r2SCAN run on Lu4Pd3PtSi4 (space group C2, #5) finished: mean nearest-neighbour (NN) distance of platinum for a coordination number of 3 = 2.349 Å, mean nearest-neighbour (NN) distance of palladium for a coordination number of 3 = 2.352 Å